DFT results

[WC] MgCdZn2O4 [P3m1] (remark: doubtful: it includes the strain energy of another functional's geometry): enthalpy of formation = -1.62 eV per atom
[HSE06 hybrid DFT] barium scandium bismuth oxide Ba₂ScBiO₆ [R3̄], -2% biaxial strain in the (0001) plane: calculated E_g (direct) = 3.918 eV
[HSE06 hybrid DFT] sodium silver lithium antimonide NaAgLiSb [P6₃mc], +1% biaxial strain in the (0001) plane: calculated E_g (direct) = 0.386 eV, strain energy per atom = 0.938 meV per atom, average in-plane stress (σ_xx + σ_yy)/2 (tensile > 0) = 0.834 GPa
[r2SCAN meta-GGA] ordered Ba₀.₅Sr₀.₅Te [P4/mmm], +2% uniaxial strain along [001], other dimensions held: average nearest-neighbor distance ⟨d_NN⟩ = 3.451 Å, shortest Sr–X distance (X in the first shell) = 3.451 Å, longest center-to-vertex distance in the Sr coordination polyhedron = 3.519 Å